Simulation summary

formula	case	method	remark	ligand uptake energy (negative = exothermic) [eV]
fluorinated monoclinic ZrO<sub>2</sub>(-111) surface at a F coverage of 18.0 nm⁻²	reaction ZrBr3* + F* + HBr(g) → ZrBr4* + HF(g) at a top Zr atom (originally bonded to 6 F; already out on the surface, 6.4 Å from its lattice site), rebuilt surface structure, A<sub>cell</sub> = 1.33 nm²	HSE06-D3(BJ)//r2SCAN+rVV10	not checked against measurements; a state may be metastable; the surface has many rebuilt forms, and lower ones may exist; the surface is metastable, as it has a lower form	0.30
six-coordinate site of α-AlF<sub>3</sub>(01-12)	reaction AlBr* + F* + SiBr4(g) → AlBr2* + SiFBr3(g) at a top Al atom (originally bonded to 6 F), surface unit cell of 1.92 nm²	RPBE//r2SCAN+rVV10	not checked against measurements; a state may be metastable	0.77
GaF<sub>3</sub>(01-12) at its fivefold site	reaction Ga* + en(g) → Ga(en)* (en = ethylenediamine) at a top Ga atom (originally bonded to 5 F), surface unit cell of 2.01 nm²	rev-vdW-DF2//r2SCAN+rVV10	not checked against measurements	-3.13
GaN (0001) slab carrying 0.75 Cl per top Ga	reaction Ga* + Cl* + CH3OH(g) → Ga(OCH3)* + HCl(g) at a top Ga atom (originally bonded to 3 N and 2 Cl), surface unit cell of 1.05 nm²	ωB97M-V//r2SCAN+rVV10	not checked against measurements; the polar slab has an unscreened field	0.03
bare beta-Ga<sub>2</sub>O<sub>3</sub>(010)	reaction Ga* + iPrOH(g) → Ga(OiPr)* + H* (on O) at a top Ga atom (originally bonded to 3 O), surface unit cell of 1.37 nm²	RPBE//r2SCAN+rVV10	not checked against measurements; a state may be metastable; the surface is metastable, as it has a lower form	-2.33
SnO<sub>2</sub>(110) (rutile, fluorinated, F coverage 9.3 nm⁻²)	reaction Sn* + F* + SiBr4(g) → SnBr* + SiFBr3(g) at a top Sn atom (originally bonded to 5 O and 1 F), surface unit cell of 1.29 nm²	rev-vdW-DF2//r2SCAN+rVV10	not checked against measurements; sensitive to the slab's thickness	-0.89
clean CoO(100) surface	reaction CoCl2(py)* + pyridine(g) → CoCl2(py)2* (py = pyridine) at a top Co atom (originally bonded to 5 O), surface unit cell of 1.42 nm²	r2SCAN+rVV10	not checked against measurements; a state may be metastable	-0.61
clean bixbyite Y<sub>2</sub>O<sub>3</sub>(111)	reaction YCl3(N2H4)* + N2H4(g) → YCl3(N2H4)2* at a top Y atom (originally bonded to 5 O), surface unit cell of 1.94 nm²	ωB97M-V//r2SCAN+rVV10	not checked against measurements; a state may be metastable	-0.93
(110) CuCl	reaction Cu(NH3)* + NH3(g) → Cu(NH3)2* at a top Cu atom (originally bonded to 3 Cl), surface unit cell of 1.60 nm²	ωB97M-V//r2SCAN+rVV10	not checked against measurements; a state is an ion pair, not a neutral adsorbed molecule; the whole slab distorted, so it may not be the real surface	-0.96
bixbyite-structure In<sub>2</sub>O<sub>3</sub>(111) fluorinated to 3.4 F per nm²	reaction In(CH3COO)2* + F* + CH3COOH(g) → In(CH3COO)3* + HF(g) at a top In atom (originally bonded to 3 O and 3 F), surface unit cell of 1.78 nm²	r2SCAN+rVV10	not checked against measurements; a state may be metastable	-0.14
β-ZrF4(100) with one added ZrF4 unit	reaction Zr(NMe2)3* + F* + HNMe2(g) → Zr(NMe2)4* + HF(g) at the added Zr atom (originally bonded to 6 F), 1.54 nm² cell	rev-vdW-DF2//r2SCAN+rVV10	not checked against measurements; a state may be metastable	1.61
surface-fluorinated α-Al<sub>2</sub>O<sub>3</sub>(0001), 10.2 F nm⁻²	reaction AlI* + F* + HI(g) → AlI2* + HF(g) at a top Al atom (originally bonded to 3 F and 3 O), rebuilt surface structure, A<sub>cell</sub> = 1.37 nm²	RPBE//r2SCAN+rVV10	not checked against measurements; a state may be metastable; the surface has many rebuilt forms, and lower ones may exist	0.74